First-principles data

We ran DFT (r2SCAN) on hexagonal Ni$_3$Ir (P6$_3$/mmc, No. 194) and found that its volume per atom is 11.6 Å³/atom.